Calculated properties

Q: What does DFT (r2SCAN) give for Si (Fd-3m) (P = 8 GPa, hydrostatic and constant)?
A: The unit-cell parameter a is 5.313 Å.

Q: What does DFT (r2SCAN) give for AlN with 12.5% cation-site Si doping compensated by 4.17% cation-site vacancies in the layered-hexagonal (h-BN-type) phase, layers held planar (zero stress, one Al<sub>40</sub>Si<sub>6</sub>N<sub>48</sub> special quasirandom structure (SQS)) (remark: not checked against measurements)?
A: The a lattice parameter is 3.264 Å and the unit-cell parameter c is 4.141 Å.

Task: estimate the hybrid DFT (HSE06) result for the polar orthorhombic Pca2_1 phase of ZrO<sub>2</sub> with 12.5% of its cations replaced by Al plane by plane in adjacent planes normal to its a axis and 3.12% of its O sites vacant for charge compensation (variable-cell relaxation to zero stress, Zr<sub>28</sub>Al<sub>4</sub>O<sub>62</sub> supercell) (remark: not checked against measurements; the polar phase is strongly distorted).
Answer: a lattice parameter 5.223 Å, b-axis length 5.018 Å and unit-cell parameter c 5.070 Å

Q: What does DFT-LDA give for layered hexagonal (held flat) GaN with Sc on 41.7% of the cation sites (stress-free, one quasi-random Ga28Sc20N48 cell)?
A: The a lattice parameter is 3.459 Å and the unit-cell parameter c is 4.457 Å.

Task: estimate the r2SCAN+rVV10 result for wurtzite GaN with B on 8.33% of the cation sites ((0001) film at +1% biaxial strain, one quasi-random Ga44B4N48 cell) (remark: not checked against measurements).
Answer: a lattice parameter 3.156 Å and unit-cell parameter c 5.068 Å

Task: estimate the DFT (r2SCAN) result for Lu5In3 (P63/mcm) (remark: a lower, magnetic state may exist).
Answer: unit-cell parameter a 8.826 Å and c-axis length 6.364 Å

Task: estimate the DFT-LDA result for indium-doped Al<sub>0.67</sub>Sc<sub>0.33</sub>N, hexagonal BN-like polymorph with planarity enforced, 8.33% cation-site doping (zero stress, one Al<sub>28</sub>Sc<sub>16</sub>In<sub>4</sub>N<sub>48</sub> special quasirandom structure (SQS)) (remark: not checked against measurements).
Answer: a lattice parameter 3.444 Å and unit-cell parameter c 4.291 Å

Task: estimate the DFT-LDA result for GaN (wurtzite), Li content 12.5% and Ta content 12.5% of cation sites (zero stress, one Ga<sub>36</sub>Li<sub>6</sub>Ta<sub>6</sub>N<sub>48</sub> special quasirandom structure (SQS)) (remark: not checked against measurements).
Answer: a lattice parameter 3.222 Å and unit-cell parameter c 5.042 Å